DFT results

Crystal; Symmetry; Case; Theory; Remark; Result
TiNbO4; I-4m2; -1.6% uniaxial strain along [110]; PBEsol; -; "electronic DOS in a window of about ±0.2 eV centered on the Fermi energy 0.633 states/eV per atom; spin polarisation near the Fermi level 55.56 %; maximum atom-resolved spin moment 0.360 μB; strain energy 1.229 meV/atom; uniaxial stress (+ tensile, − compressive) -1.923 GPa"
Sn4Ge3Si3; Imm2; -0.75% uniaxial strain along [001]; PBE; doubtful; electronic DOS in a window of about ±0.2 eV centered on the Fermi energy 0.076 states/eV per atom